First-principles data

A Te substitutional on Al in zinc-blende aluminum monophosphide (6.25% Te) was studied in HSE, where its calculated gap between filled and empty levels equals 0.000 eV.